Calculated properties

tetragonal O6 Pb2 Ti1 Zr1 (P4/mmm)
functional: PBEsol
remark: doubtful
me*: 0.74 m_0

cubic Ge2 O6 Ti1 Zr1 (Fm-3m)
functional: PBE
me*: 0.28 m_0

orthorhombic Al1 In2 P2 Sb1 (Imm2), +2% [001] uniaxial strain
functional: PBEsol
remark: doubtful: the gap is so narrow that the bands may be inverted
me*: 0.05 m_0

NaLiNb2O6 (R3), -2% biaxial strain in the (0001) plane
functional: r2SCAN
me*: 1.26 m_0

monoclinic Al8 As1 P7 (Cm)
functional: PBE+D3(BJ)
remark: doubtful
me*: 0.22 m_0

Sc3GaAl2N6 (Amm2), +2.4% biaxial strain in the (100) plane
functional: PBEsol
me*: 0.33 m_0

rhombohedral S1 Se5 Sn3 (R3), +1.5% (0001) biaxial strain, out-of-plane dimension fixed
functional: LAK
me*: 0.33 m_0

orthorhombic Cs1 Nb1 O6 W1 (Imma), +4.5% (100) biaxial strain, out-of-plane dimension fixed
functional: PBE
me*: 0.84 m_0